First-principles data

formula, symmetry, theory, direct-transition absorption onset at α = 1 × 10⁴ cm⁻¹ [eV], computed energy difference ΔE (absorption onset minus band gap) [eV], direct-transition absorption onset at α = 10 × 10⁴ cm⁻¹ [eV], direct optical absorption coefficient α at λ = 589 nm [per μm], limiting efficiency of a 0.5-micrometre-thick solar cell based on the direct absorption spectrum [%]
CuAlI2Br2, C2, r2SCAN+rVV10 shifted to the HSE06 gap, 4.13, 0.17, 4.71, 0.00, 0.0